Computed values

1. La2PdPt [R-3m]: r²SCAN unscreened plasma energy of free electrons 4.62 eV, least unscreened plasma energy over polarisations 4.52 eV, lowest plasmon 11.02 eV, plasmonic quality −ε1/ε2 at 633 nm 1.3, sunlight absorbed by an opaque piece 42 %, daylight through a 10 nm film 45 %
2. Y3CoSn2 [Pnma], 119Sn Mössbauer spectrum: r²SCAN mean isomer shift against CaSnO3 or SnO2 1.73 mm/s
3. Ba2AuSn2 [C2/m]: r²SCAN volume 34.8 Å³ per atom
4. tetragonal RbNa3Li12Si4O16 [I4/m]: r²SCAN shifted to the HSE06 gap onset of direct absorption at 1 per μm 7.29 eV, calculated onset above band gap 0.69 eV, onset of direct absorption at 10 per μm 7.79 eV, direct absorption at 589 nm 0.00 per μm, efficiency of an ideal solar cell 0.5 μm thick by direct absorption 0.0 %
5. cubic Ru2WAl [Fm-3m]: r²SCAN mean Bader charge (Ru) -1.34 e, mean Bader charge (W) 0.71 e, mean Bader charge (Al) 1.97 e
6. orthorhombic Mg6In5 [Cmmm]: r²SCAN mean Bader basin volume (Mg) 9.4 Å³, mean Bader basin volume (In) 41.2 Å³
7. trigonal RbCaNdCl6 [P-31c]: r²SCAN+rVV10 hole mass (in the ab plane) 13 m_e, hole mass (along c) 2.6 m_e
8. orthorhombic Ba2MgIn3 [Fmmm]: r²SCAN colour CIELAB (L*) 75, colour CIELAB (a*) 4, colour CIELAB (b*) 0.00, colour CIELAB (C*) 4
9. rhombohedral Cs3CdIn3Br8 [R-3m]: r²SCAN+rVV10 mean Bader basin volume (Cs) 39.2 Å³, mean Bader basin volume (Cd) 17.5 Å³, mean Bader basin volume (In) 33.3 Å³, mean Bader basin volume (Br) 40.8 Å³
10. K4MnAs2S8 [P2/c]: r²SCAN+rVV10 mean Bader basin volume (K) 21.4 Å³, mean Bader basin volume (Mn) 12.3 Å³, mean Bader basin volume (As) 14.2 Å³, mean Bader basin volume (S) 33.2 Å³
11. monoclinic La5Ag5Zn2 [C2/m]: r²SCAN formation energy -0.26 eV per atom
12. Pb2ScInS5 [Cmc21]: r²SCAN field gradient Vzz (Sc) -0.81 ×10²¹ V/m², field gradient's asymmetry (Sc) 0.17, quadrupole coupling size (Sc) 4.29 MHz, highest NQR line (Sc) 0.916 MHz, field gradient Vzz (In) -9.84 ×10²¹ V/m², field gradient's asymmetry (In) 0.85
13. tetragonal CoIrAl2 [P4/mmm]: r²SCAN states at Fermi level with spin-orbit coupling 0.17 per eV per atom, cohesive energy with spin-orbit coupling 5.32 eV/atom
14. triclinic C8H6EuNO8 [P-1]: r²SCAN+rVV10 net magnetic moment 0.25 μB per atom
15. rhombohedral CaLa2Ni6Pt3 [R-3m]: r²SCAN states at Fermi level with spin-orbit coupling 0.55 per eV per atom, cohesive energy with spin-orbit coupling 4.86 eV/atom
16. tetragonal Ca2Ga3Al4Ge [P-4m2]: r²SCAN mean interband ε2 from 800 to 2500 nm 20
17. rhombohedral CeYP2 [R-3m]: r²SCAN mean Bader charge (Ce) 1.68 e, mean Bader charge (Y) 1.86 e, mean Bader charge (P) -1.77 e
18. hexagonal Y4Al3 [P6/mmm]: r²SCAN elastic constant (C11) 120 GPa, elastic constant (C12) 40.2 GPa, elastic constant (C13) 33.6 GPa, elastic constant (C33) 108 GPa, elastic constant (C44) 45.9 GPa
19. MgMoPoO6 [P21212]: r²SCAN+rVV10 electrons per atom (filled shells, Mo 4d) 3.4, band centre from the valence band top (filled shells, Mo 4d) -4.21 eV, electrons per atom (filled shells, Po 6p) 1.7, band centre from the valence band top (filled shells, Po 6p) -3.85 eV, electrons per atom (filled shells, O 2p) 4.9, band centre from the valence band top (filled shells, O 2p) -2.30 eV
20. rhombohedral Rb2AlNp3O12 [R-3m]: r²SCAN nearest neighbours (Al–O) 1.89 Å, nearest neighbours (Np–O) 1.91 Å, nearest neighbours (Rb–O) 3.21 Å
21. tetragonal LaRh2B2N [I4/mmm]: r²SCAN electrons per atom (filled shells, La 5d) 1.7, band centre from the Fermi level (filled shells, La 5d) -3.50 eV, electrons per atom (filled shells, La 4f) 0.2, band centre from the Fermi level (filled shells, La 4f) -2.65 eV, electrons per atom (filled shells, Rh 4d) 8.2, band centre from the Fermi level (filled shells, Rh 4d) -3.05 eV
22. monoclinic FeTa2S6 [C2/m]: HSE06 calculated band gap 0.28 eV
23. triclinic C19H20O4 [P1]: r²SCAN+rVV10 shifted to the HSE06 gap refractive index at long wavelengths 1.70, electronic permittivity 2.89, refractive index at 589 nm 1.73, birefringence at long wavelengths 0.238, birefringence at 589 nm 0.261, Abbe number 35
24. haidingerite (CaHAsO4·H2O): r²SCAN+rVV10 shifted to the HSE06 gap refractive index at 589 nm (along a) 1.63, refractive index at 589 nm (along b) 1.67, refractive index at 589 nm (along c) 1.65 [experiment: refractive index 1.602 (haidingerite, at 589 nm, single value)]
25. tetragonal BaPdCuP2 [I-4m2]: r²SCAN resistivity times mean free path along worst axis 20.7 ×10⁻¹⁶ Ω m²
26. cubic AgSn2Se4 [Fd-3m]: r²SCAN+rVV10 interband ε2 (3 eV) 5.2, interband ε2 (5 eV) 13
27. monoclinic Ca2ZnAsP [P21/m]: r²SCAN hole mass (along b) 0.19 m_e, hole mass (at 14° from the normal to the ab plane) 0.70 m_e, hole mass (at 14° from a) 1.2 m_e
28. LaSnTe [I4/mmm]: r²SCAN+rVV10 absorption of a small sphere in water (400 to 700 nm) 16 μm²/μm³, absorption of a small sphere in water (700 to 1350 nm) 8.2 μm²/μm³
29. triclinic La6MnBr10 [P-1]: HSE06 calculated least direct gap 0.94 eV
30. monoclinic Ca2PdSi [P21/m]: r²SCAN shear modulus 19.8 GPa, Young's modulus 52.5 GPa, Poisson ratio 0.32, density 3.61 g/cm³, hydrostatic bulk modulus 48.1 GPa, universal anisotropy index 0.76
31. rhombohedral RbSbF6 [R-3]: r²SCAN electron density of states mass 0.84 m_e, effective density of conduction states at 300 K 1.9e+19 per cm³, distance to the next conduction band 4.97 eV, hole mass 27 m_e, hole density of states mass 39 m_e, effective density of valence states at 300 K 6.2e+21 per cm³
32. orthorhombic Sc12FeAl3 [Cmmm]: r²SCAN electrons per atom (filled shells, Sc 3d) 1.9, band centre from the Fermi level (filled shells, Sc 3d) -1.14 eV, electrons per atom (filled shells, Fe 3d) 6.5, band centre from the Fermi level (filled shells, Fe 3d) -2.85 eV, electrons per atom (filled shells, Al 3p) 2.8, band centre from the Fermi level (filled shells, Al 3p) -1.86 eV